As1 N9 (P21/c, #14) by HSE06+D3 -> magnetization M 0.00 μ_B/atom